Simulation summary

r2SCAN+U run on tetragonal LiCuInF6 (P4_2nm, tetragonal) finished: Vzz at the Li nucleus = -0.10 ×10²¹ V/m², asymmetry parameter of the electric field gradient at Li = 0.06, absolute value of the nuclear quadrupole coupling constant of lithium = 0.097 MHz, frequency of the uppermost Li NQR line = 0.048 MHz, Vzz at the Cu nucleus = 30.9 ×10²¹ V/m², asymmetry parameter of the electric field gradient at Cu = 0.20